First-principles data

ZrCo2P2 (P-3m1), +3% uniaxial strain along [11-20] / DFT-r2SCAN (remark: without LO-TO splitting) / highest zone-center phonon frequency: 403 cm-1
AgZn2GaSe4 (I-42m, #121), uniaxially strained by -1.2% along [110] / DFT-HSE06 (remark: without LO-TO splitting) / highest zone-center phonon frequency: 252 cm-1
Mg3SSe2 (Immm, #71) / revM06 / calculated smallest direct gap: 4.623 eV
VRuCoSi3 (R3m, #160) / DFT-HSE06 / bulk modulus: 196 GPa